DFT results

Sn_{In}–W_{In} in InGaZnO₄ (IGZO) [#10] (cation-ordered, two In sites, one 6-fold O-coordinated at a mean 2.19 Å, the other 6-fold O-coordinated at a mean 2.19 Å, total moment 1 μB (charge +3) and 2 μB (charge +2), metastable at charge +3) was studied in r²SCAN (remark: the pair isn't bound at some charges; this method missed its lab check), where its (+3/+2) level relative to the valence band maximum equals 1.37 eV and its (+3/+2) level's depth below the conduction band minimum equals 0.42 eV.
In_{Ge}–V_{Ge} in diamond-cubic germanium (at the measured lattice, charge -2, spin 1/2, about C2h symmetry, nucleus: In with 6 Ge at 2.83 to 2.86 Å, part of the defect, 2.85 Å from the atom with the most spin) was studied in HSE06 (remark: probably depends on the cell's size; sensitive to the k-mesh; the isotropic part lacks core polarization), where its smallest-magnitude principal value of the ¹¹⁵In hyperfine tensor equals -265 MHz, its principal ¹¹⁵In hyperfine coupling constant of intermediate magnitude equals -270 MHz and its largest-magnitude principal component of the indium-115 hyperfine interaction equals -274 MHz.